Simulation summary

gas-phase dissociative ionization e⁻ + ZnCl2(OMe2) → ZnCl2⁺ + Me2O + 2 e⁻ | PBE0-D3(BJ)//ωB97X-D3(BJ) (remark: not checked against measurements) | reaction threshold energy from thermochemistry at 0 K 12.13 eV
cubic ordered In<sub>0.75</sub>Al<sub>0.25</sub>As (space group P-43m, No. 215), hydrogen interstitial, alloy with ordered site occupancies | DFT-HSE06 (remark: a lower state may be missing; spin-orbit coupling matters here, and is left out) | (+1/-1) level relative to the valence band maximum 0.91 eV | (+1/-1) level's depth below the conduction band minimum 0.12 eV
GaN(10-10) (clean surface), C atom (in CH3In; bonded to 3 H and In) of reacted InMe3 (split into CH3In (on Ga and N), CH3 (on N) and CH3 (on Ga)), coverage 1.01 × 10¹⁴ cm⁻² | HSE06 ΔSCF on r2SCAN+rVV10 geometries (remark: not checked against measurements; other products may be lower) | shift in carbon 1s binding energy from that of carbon bonded to 3 H and In in trimethylindium vapour -0.44 eV
monoclinic ZrO2 (space group P21/c), S on O's site, on the O site with 3 Zr neighbours at a mean 2.09 Å, net spin 0 μB at charge +4 and 1 μB at charge +3 | HISS (remark: it has rearranged away from the named sites; one charge is never the lowest (negative U); a lower electronic state was found; one vibration describes it poorly; the host also self-traps holes; such barriers missed their lab check, and real ones can be far lower) | classical hole-capture energy barrier from the crossing of the configuration-coordinate curves, initial charge +3 0.02 eV | non-radiative hole-capture barrier by Marcus theory, starting from charge state +3 0.02 eV
lanthanum and molybdenum co-doped HfO<sub>2</sub>, monoclinic P21/c polymorph, 6.25% and 3.12% of cation sites respectively, zero pressure, one Hf<sub>29</sub>La<sub>2</sub>MoO<sub>64</sub> SQS | DFT (LDA) | average clamped static dielectric constant 19.0 | minimum principal value of the static relative permittivity tensor at fixed strain 15.2 | intermediate principal clamped static permittivity ε^S 19.8 | largest principal static ε<sub>r</sub> at constant strain 22.0
interstitial H in amorphous Ga-Zn oxide (Ga:Zn = 1:2), 156-atom sample no. 2 | r2SCAN + transition-state theory (remark: a learned potential made the glass; the activation energy is too high, to judge by measurements) | log10 of the defect diffusion coefficient in cm²/s for charge state +1 at 100 °C -21.4 | log10 of the defect diffusion coefficient in cm²/s for charge state +1 at 200 °C -17.4 | log10 of the defect diffusion coefficient in cm²/s for charge state +1 at 300 °C -14.7 | log10 of the defect diffusion coefficient in cm²/s for charge state +1 at 400 °C -12.9
electron-impact ion-pair formation from gas-phase TeO<sub>2</sub>Cl giving TeO<sub>2</sub>⁺ and Cl⁻ | PBE0-D3(BJ)//ωB97X-D3(BJ) (remark: not checked against measurements) | reaction threshold energy from thermochemistry at 0 K 8.54 eV
CH<sub>2</sub>NHC on Ru(10-11) | rev-vdW-DF2 | nearest surface Ru distance from adsorbate C 2.10 Å | nearest surface Ru distance from adsorbate N 2.17 Å | maximum C–N bond distance in the adsorbate 1.48 Å | N–H bond length in the adsorbate 1.03 Å | C–H bond length in the adsorbate 1.10 Å
O vacancy with added 2 H near the interface of SiO2 on the polar faces of 4H-SiC, depth 0.9 Å in a-SiO<sub>2</sub> from interface 1, on Si-face 4H-SiC (0001) | DFT-HSE06 (remark: one site in one model; the passivant doesn't stay bonded at the defect; this method missed its lab check) | +2/0 trap level above the valence band edge of 4H-SiC 1.06 eV
amorphous Si<sub>3</sub>N<sub>4</sub> film surface with NH<sub>2</sub> and NH site densities of 4.3 and 4.3 nm⁻², respectively, reaction [C2H3O2]* + HfCp(OMe)3 → OMe* + [C2H3O2]Hf(C5H5)(OMe)2 (HfCp(OMe)3 = (cyclopentadienyl)trimethoxohafnium) at a full inhibitor layer of acetic acid (bound by AcOH + NH2* → C2H3O2* + NH3; 4.3 per nm²), in-plane cell area 1.16 nm², pressure of the gas 10 Pa | transition-state theory on rev-vdW-DF2//r2SCAN+rVV10 (remark: not checked against measurements; a higher saddle may lie on the way; from a constrained structure, not a true saddle; its edge-sharing tetrahedra may be unusually reactive; one patch of a glass that a learned potential made; the slab has a lower form; with estimated vibrations) | log k (base 10, k in s⁻¹) for the surface reaction from the adsorbed state at 250 °C -0.7
fivefold-coordinated site on GaF<sub>3</sub>(01-12), ligand transfer F* + SiCl2(CH3)2 → Cl* + SiFCl(CH3)2, which hands Cl to a top Ga atom (originally bonded to 5 F), cell area 2.01 nm² | r2SCAN+rVV10 | q<sub>TS</sub>(Ga) of the reacting atom (Bader) 2.17 e | q<sub>TS</sub>(F) of the reacting atom (Bader) -0.77 e | q<sub>TS</sub>(Si) of the reacting atom (Bader) 2.90 e | q<sub>TS</sub>(Cl) of the reacting atom (Bader) -0.65 e
gas-phase reaction Al(CH3CH(CH2)CH3)2(MeCp) → Al(CH3CH(CH2)CH3)(MeCp)(CH3) + CH3CHCH2 | transition-state theory on ωB97M-V//PBE0-D3(BJ) with Lindemann falloff (remark: this method missed its lab check on main-group rates; a bond opens before this saddle, over an unknown barrier) | log10 of the upper-bound rate coefficient in s⁻¹ (300 °C, 100 Pa N<sub>2</sub> buffer gas) -3.8
orthorhombic ZrOsSi (space group Pnma, No. 62), DFT-r2SCAN optimised structure, b<sub>0</sub> < a<sub>0</sub> < c<sub>0</sub> | r2SCAN with spin–orbit coupling + Boltzmann transport with a constant relaxation time (remark: the same calculation in r2SCAN missed its lab check on Hall coefficients for a constant mean free path; it has a gap, or nearly one, in some functional, so may be no metal; a component's sign depends on the scattering that is assumed) | ordinary R<sub>H</sub> at 295 K (H ∥ a, low-field limit, negative if electron-like) 83.9 ×10⁻¹⁰ m³/C | ordinary low-field Hall coefficient R<sub>H</sub> for B ∥ b at 295 K (negative for electrons) 104 ×10⁻¹⁰ m³/C | ordinary Hall coefficient R<sub>0</sub> in the low-field limit (T = 295 K, H ∥ c, negative for electrons) 26.5 ×10⁻¹⁰ m³/C | orientationally averaged weak-field ordinary Hall coefficient at 295 K 71.5 ×10⁻¹⁰ m³/C
gaseous ZrF3Cl, name: chlorotrifluorozirconium | CCSD(T)//ωB97X-D3(BJ) | vertical IE 12.57 eV
low-density amorphous InGaZnO<sub>4</sub> (5.53 g/cm³), O atom (bonded to 1 In and 2 Ga at 1.85 to 2.13 Å), quenched sample no. 5, free of defects | HSE06 on r2SCAN geometries (remark: such values missed their lab check; a learned potential made the glass) | ¹⁷O quadrupolar coupling constant C_Q 3.60 MHz
reaction TiCpCl3(g) + 5/2 [AlI3]2(g) + 15/2 H2(g) → Al3Ti(s) + AlCp(g) + AlCl3(g) + 15 HI(g) | ωB97M-V with measured sublimation enthalpies and rev-vdW-DF2's formation energy of the solid (remark: this method missed its lab check) | reaction enthalpy at 298 K 16.43 eV
isolated neutral Co–Sn diatomic system, lowest state identified, atoms colliding head-on, vs. initial relative kinetic energy | scalar-relativistic CCSD(T) (remark: not checked against measurements; less sure, as one determinant describes the pair poorly) | turning-point distance for a collision energy of 1 eV 1.892 Å | turning-point distance for a collision energy of 3 eV 1.788 Å | turning-point distance for a collision energy of 100 eV 1.101 Å
H-covered AlN(0001)-2×2 with N adatoms, reaction H* + H* → H2(g) (recombinative desorption) at an adatom and the nearest rest atom (N-H and Al-H), simulation cell of area 1.00 nm² | r2SCAN+rVV10 | H-H distance at the transition state (a bond that the reaction forms) 0.89 Å | saddle-point distance R(N···H) of the bond broken in the reaction 1.73 Å | saddle-point distance R(Al···H) of the bond broken in the reaction 2.16 Å | lower bound on the imaginary barrier frequency ω‡ 495 1/cm
reaction CH3CH2C* → CH3CHC* + H* on Si-terminated ZrSi2(021) (axes c < a < b) | r2SCAN+rVV10//rev-vdW-DF2 (remark: the same calculation in rev-vdW-DF2 missed its lab check) | activation barrier relative to the adsorbed reactant 0.91 eV
the aqueous cleavage of the Ge-O bond of GeCl3-OGeH3 (a cluster model of GeO2) by H2O2 (keeping its O-O bond), 3 further explicit waters, etchant at 1 mol/L, associative path | ωB97M-V/SMD//B3LYP-D4 (remark: this method missed its lab check) | relative Gibbs energy of the post-reaction complex (25 °C, separated reactants as zero) 39.6 kJ mol⁻¹
electron-impact ion-pair formation from gas-phase WHF<sub>5</sub> giving WF<sub>5</sub>⁺ and H⁻ | CCSD(T)//ωB97X-D3(BJ) (remark: not checked against measurements) | reaction threshold energy from thermochemistry at 0 K 10.37 eV
interstitial O in amorphous Ga2O3, at a site where it rests at charge 0 as a peroxide ion, with O bonded to Ga at 1.95 Å, Ga at 1.97 Å, and O bonded to Ga at 1.91 Å, Ga at 2.03 Å | HISS (remark: a learned potential made the glass; not checked against measurements, and a related check on crystals missed; a single hole may be bound too weakly; one site in one model) | effective two-electron correlation energy (U_eff) -0.70 eV
Σ3 (111)[1-10] symmetric tilt grain boundary in bcc Mo, elongated normal to the grain boundary at 0 K with transverse dimensions constrained, 30-site bicrystal of least width 4.5 Å, boundaries separated by 14 Å, 520 eV plane-wave cutoff, strain based on the clean bicrystal's length, positive values tensile | RPBE | tensile stress at 0% strain -0.8 GPa | tensile stress at 3% strain 7.9 GPa | tensile stress at 6% strain 15.1 GPa | tensile stress at 9% strain 20.7 GPa | tensile stress at 12% strain 25.3 GPa | tensile stress at 15% strain 29.1 GPa
C15 SrPd<sub>2</sub>, after r2SCAN structural relaxation | PBEsol + Boltzmann transport with a constant mean free path (remark: not checked against measurements) | transverse orbital magnetoresistance ratio averaged over three axes for field times mean free path of 100 T nm 2.4 % | transverse orbital magnetoresistance ratio averaged over three axes for field times mean free path of 1000 T nm 84 % | orbital LMR at B × MFP = 100 T nm (mean of three axes) 1.2 % | orbital LMR at B × MFP = 1000 T nm (mean of three axes) 21 %
MoO<sub>2</sub>Br + Cl⁺ + 2e⁻ channel in the electron ionization of gas-phase MoO<sub>2</sub>ClBr | r2SCAN-D4//ωB97X-D3(BJ) (remark: not checked against measurements) | reaction threshold energy from thermochemistry at 0 K 17.41 eV
Sr-substituted wurtzite ZnO (25% cation-site substitution), zero stress, single Zn<sub>36</sub>Sr<sub>12</sub>O<sub>48</sub> SQS, homogeneous polarization switching via the nonpolar h-BN-like phase | DFT (LDA) (remark: the same calculation in r2SCAN+rVV10 missed its lab check; real films switch at far lower fields) | intrinsic coercive field from the maximum slope of the switching path, forward 21.1 MV/cm | E<sub>c</sub> (intrinsic, max. path slope, backward) 20.5 MV/cm
OsBr<sub>2</sub> → OsBr + Br (gas phase) | CCSD(T)//ωB97X-D3(BJ) (remark: not checked against measurements; includes a large, rough spin-orbit shift) | bond dissociation energy at 0 K 3.56 eV
InP (space group F-43m, No. 216), ordered alloy with Ga substituting for 1 of 8 In atoms, charge-neutral In<sub>7</sub>GaP<sub>8</sub> cell with F-43m symmetry, sheared on the (111) plane in the [11-2] direction, remaining stresses relaxed to zero | DFT-PBEsol | true shear stress τ at γ = 21% 3.65 GPa | true shear stress τ at γ = 24.5% 3.92 GPa | true shear stress τ at γ = 28% 4.09 GPa | true shear stress τ at γ = 31.5% 4.15 GPa | true shear stress τ at γ = 35% 4.10 GPa | true shear stress τ at γ = 38.5% 3.90 GPa
hydrogenated a-C containing 36 atom % H (C<sub>96</sub>H<sub>54</sub> supercell), one He atom, energetically preferred site in one glass model, centered 2.65 Å from the nearest atom of the unperturbed network, closest approach He–H at 2.65 Å, guest at rest | r2SCAN+rVV10 (remark: the glass is a bond-switching model) | highest harmonic eigenfrequency of the guest with the glass immobilised 120 1/cm | rigid-host harmonic frequency ω of guest mode 2 (in descending order of frequency) 60 1/cm
amorphous In-Zn-O with In:Zn = 1:5, Zn atom (neighbours O at 1.98, 2.01 and 2.02 Å; H at 1.69 Å; nearest metal Zn at 2.79 Å; 1.68 Å from the defect) at an O vacancy holding one H (charge -1; as H on metal; the missing O was bonded to 4 Zn; nearest metals Zn at 1.8 Å, Zn at 1.9 Å, Zn at 2.1 Å, Zn at 2.7 Å and Zn at 3.1 Å) | r2SCAN ΔSCF (remark: not checked against measurements; a learned potential made the glass; it may ionize in a larger cell; metals trap two of the electrons, and in HSE06 such forms are almost never as stable as charge +1; without the cell's charged background, about 0.2 eV higher per unit of positive charge) | Zn 2p chemical shift in binding energy, referenced to the average of all Zn sites in the defect-free film 0.65 eV
gaseous TaH5, name: tantalum pentahydride | ωB97M-V//ωB97X-D3(BJ) | H 1s contribution to the orbital from which the electron is removed in vertical ionisation 66 % | Ta 5d contribution to the orbital from which the electron is removed in vertical ionisation 30 % | r.m.s. radius of the orbital that loses an electron on vertical ionisation 1.6 Å
clean (100)-oriented TiN surface, bis(cyclopentadienyl)ruthenium adsorbed on a full inhibitor layer of pyridine (bound by pyridine → C5H4N* + ½ H2; 4.5 per nm²), supercell area of 1.78 nm² | transition-state theory on rev-vdW-DF2//r2SCAN+rVV10 (remark: not checked against measurements; with estimated vibrations) | Arrhenius activation energy of molecular desorption at 250 °C 0.42 eV | lg(k<sub>des</sub>/s⁻¹), molecular desorption, T = 150 °C 11.2 | lg(k<sub>des</sub>/s⁻¹), molecular desorption, T = 250 °C 12.2 | lg(k<sub>des</sub>/s⁻¹), molecular desorption, T = 350 °C 12.9